We ran HSE06 on the Cu–Zr complex (Cu_{i}–Zr_{Si}) in α-quartz SiO2 (charge +2, spin 1/2, about C1 symmetry, nucleus: Cu with 4 O at 1.88 to 2.28 Å, part of the defect and with the most spin) (remark: transition-metal guests' couplings missed their lab check; much of the isotropic part may be the PAW potential's error; the orbital term is left out, and may be large) and found that its ⁶³Cu A-tensor eigenvalue with the smallest absolute value is -42.0 MHz, its middle-magnitude principal ⁶³Cu HFCC is -517 MHz, its principal value of A(⁶³Cu) with the largest magnitude is 520 MHz and its A_iso^core(⁶³Cu) is -234 MHz. We ran HSE06 on Cu incorporated on the Hf sublattice in hafnon (HfSiO4) (charge -1, spin 1, about C2v symmetry, nucleus: Cu with 6 O at 1.99 to 2.18 Å, part of the defect and with the most spin) (remark: transition-metal guests' couplings missed their lab check; much of the isotropic part may be the PAW potential's error; the orbital term is left out, and may be large) and found that its ⁶³Cu A-tensor eigenvalue with the smallest absolute value is -206 MHz, its middle-magnitude principal ⁶³Cu HFCC is -268 MHz, its principal value of A(⁶³Cu) with the largest magnitude is -300 MHz and its A_iso^core(⁶³Cu) is -169 MHz.